r2SCAN+rVV10 run on Sr6Cd2As2Te5 (#166), neutral V_{Te} defect, Te-rich finished: formation energy = 3.50 eV
r²SCAN run on Ti3PtC2 (#194) finished: formation energy = -0.96 eV per atom